When amorphous Si59Sr33Ca8 oxynitride with 49% N is calculated with r²SCAN+rVV10 (remark: a learned potential made the glass), the constant-volume specific heat (harmonic approximation, 500 K) is 0.694 J g⁻¹ K⁻¹ and the constant-volume specific heat (harmonic approximation, 600 K) is 0.730 J g⁻¹ K⁻¹.
We ran r²SCAN+rVV10 on amorphous Ti51Al31Nb18 oxide (remark: a learned potential made the glass) and found that its constant-volume specific heat (harmonic approximation, 500 K) is 0.786 J g⁻¹ K⁻¹ and its constant-volume specific heat (harmonic approximation, 600 K) is 0.820 J g⁻¹ K⁻¹.
We ran r2SCAN on a-Co74Zr19Mo7 (remark: a learned potential made the glass) and found that its constant-volume specific heat (harmonic approximation, 100 K) is 0.223 J g⁻¹ K⁻¹, its constant-volume specific heat (harmonic approximation, 150 K) is 0.288 J g⁻¹ K⁻¹, its constant-volume specific heat (harmonic approximation, 200 K) is 0.319 J g⁻¹ K⁻¹, its constant-volume specific heat (harmonic approximation, 250 K) is 0.335 J g⁻¹ K⁻¹, its constant-volume specific heat (harmonic approximation, 300 K) is 0.345 J g⁻¹ K⁻¹ and its constant-volume specific heat (harmonic approximation, 400 K) is 0.355 J g⁻¹ K⁻¹.
When a-Mg70Cu24Ag6 is calculated with r2SCAN (remark: a learned potential made the glass), the constant-volume specific heat (harmonic approximation, 100 K) is 0.388 J g⁻¹ K⁻¹, the constant-volume specific heat (harmonic approximation, 150 K) is 0.499 J g⁻¹ K⁻¹, the constant-volume specific heat (harmonic approximation, 200 K) is 0.554 J g⁻¹ K⁻¹, the constant-volume specific heat (harmonic approximation, 250 K) is 0.583 J g⁻¹ K⁻¹, the constant-volume specific heat (harmonic approximation, 300 K) is 0.601 J g⁻¹ K⁻¹ and the constant-volume specific heat (harmonic approximation, 400 K) is 0.619 J g⁻¹ K⁻¹.
We ran r²SCAN+rVV10 on non-crystalline Se36Sb33Ge31 (remark: a learned potential made the glass) and found that its constant-volume specific heat (harmonic approximation, 500 K) is 0.270 J g⁻¹ K⁻¹ and its constant-volume specific heat (harmonic approximation, 600 K) is 0.271 J g⁻¹ K⁻¹.
When non-crystalline In2O3-SnO2-Ga2O3 (33.1 mol% In2O3 and 4.8 mol% Ga2O3, balance SnO2) is calculated with r²SCAN+rVV10 (remark: a learned potential made the glass), the constant-volume specific heat (harmonic approximation, 500 K) is 0.434 J g⁻¹ K⁻¹ and the constant-volume specific heat (harmonic approximation, 600 K) is 0.447 J g⁻¹ K⁻¹.
When amorphous Zn49Mg26Al18Ga7 oxide is calculated with r²SCAN+rVV10 (remark: a learned potential made the glass), the constant-volume specific heat (harmonic approximation, 100 K) is 0.244 J g⁻¹ K⁻¹, the constant-volume specific heat (harmonic approximation, 150 K) is 0.369 J g⁻¹ K⁻¹, the constant-volume specific heat (harmonic approximation, 200 K) is 0.470 J g⁻¹ K⁻¹, the constant-volume specific heat (harmonic approximation, 250 K) is 0.545 J g⁻¹ K⁻¹, the constant-volume specific heat (harmonic approximation, 300 K) is 0.601 J g⁻¹ K⁻¹ and the constant-volume specific heat (harmonic approximation, 400 K) is 0.672 J g⁻¹ K⁻¹.
When non-crystalline In0.85Zn0.15O1.425 is calculated with r²SCAN+rVV10 (remark: a learned potential made the glass), the constant-volume specific heat (harmonic approximation, 100 K) is 0.173 J g⁻¹ K⁻¹, the constant-volume specific heat (harmonic approximation, 150 K) is 0.247 J g⁻¹ K⁻¹, the constant-volume specific heat (harmonic approximation, 200 K) is 0.304 J g⁻¹ K⁻¹, the constant-volume specific heat (harmonic approximation, 250 K) is 0.344 J g⁻¹ K⁻¹, the constant-volume specific heat (harmonic approximation, 300 K) is 0.372 J g⁻¹ K⁻¹ and the constant-volume specific heat (harmonic approximation, 400 K) is 0.406 J g⁻¹ K⁻¹.
When non-crystalline Si68C22O10 (2.239 g/cm3) is calculated with r²SCAN+rVV10 (remark: a learned potential made the glass), the constant-volume specific heat (harmonic approximation, 500 K) is 0.925 J g⁻¹ K⁻¹ and the constant-volume specific heat (harmonic approximation, 600 K) is 0.964 J g⁻¹ K⁻¹.
We ran r²SCAN+rVV10 on amorphous Si52Y29K13Ca6 oxide (remark: a learned potential made the glass) and found that its constant-volume specific heat (harmonic approximation, 100 K) is 0.257 J g⁻¹ K⁻¹, its constant-volume specific heat (harmonic approximation, 150 K) is 0.378 J g⁻¹ K⁻¹, its constant-volume specific heat (harmonic approximation, 200 K) is 0.471 J g⁻¹ K⁻¹, its constant-volume specific heat (harmonic approximation, 250 K) is 0.544 J g⁻¹ K⁻¹, its constant-volume specific heat (harmonic approximation, 300 K) is 0.603 J g⁻¹ K⁻¹ and its constant-volume specific heat (harmonic approximation, 400 K) is 0.687 J g⁻¹ K⁻¹.
We ran r²SCAN+rVV10 on non-crystalline SiO2-B2O3-ZrO2 (molar ratio 81.9:6.4:11.7) (remark: a learned potential made the glass) and found that its constant-volume specific heat (harmonic approximation, 100 K) is 0.256 J g⁻¹ K⁻¹, its constant-volume specific heat (harmonic approximation, 150 K) is 0.393 J g⁻¹ K⁻¹, its constant-volume specific heat (harmonic approximation, 200 K) is 0.508 J g⁻¹ K⁻¹, its constant-volume specific heat (harmonic approximation, 250 K) is 0.604 J g⁻¹ K⁻¹, its constant-volume specific heat (harmonic approximation, 300 K) is 0.685 J g⁻¹ K⁻¹ and its constant-volume specific heat (harmonic approximation, 400 K) is 0.810 J g⁻¹ K⁻¹.
We ran r²SCAN+rVV10 on non-crystalline Zr0.85La0.15O1.4N0.35 (remark: a learned potential made the glass) and found that its constant-volume specific heat (harmonic approximation, 500 K) is 0.492 J g⁻¹ K⁻¹ and its constant-volume specific heat (harmonic approximation, 600 K) is 0.507 J g⁻¹ K⁻¹.